DFT results

[HSE06 hybrid DFT] tetragonal CuBe₁₈BSe₂₀ (space group P4̄2m), species: Se: energy to give off solid Se = 0.48 eV per Se atom, mass that the first step gives off as Se = 8.7 %